rev-vdW-DF2 gives Sb2Te5 (C2/m) a formation energy of 0.0 eV per atom.